{"compound": "trigonal ZnTiWO₆", "space_group": "P3̄1c", "method": "r²SCAN shifted to the HSE06 gap", "static refractive index n(0)": 2.31, "high-frequency dielectric constant": 5.36, "refractive index at a wavelength of 589 nm": 2.40, "birefringence in the long-wavelength limit": 0.189, "Δn at 589 nm": 0.206, "constringence": 20}
{"compound": "NbCuZn", "space_group": "I4mm", "method": "r²SCAN", "free-carrier plasma frequency [eV]": 5.79, "root-mean-square Fermi velocity [×10⁵ m/s]": 6.14, "λ × ρ0 [×10⁻¹⁶ Ω m²]": 9.47, "min. plasma freq. [eV]": 4.49, "ωp,max [eV]": 6.35, "product of resistivity and electron mean free path along the most favourable axis [×10⁻¹⁶ Ω m²]": 7.74}
{"compound": "monoclinic KCuPO₄·H₂O", "space_group": "P2₁/c", "method": "r²SCAN", "formation energy per atom [eV per atom]": -1.72}
{"compound": "tetragonal Ba₃EuI₈", "space_group": "I4/mmm", "method": "HSE06", "calculated band gap [eV]": 3.46}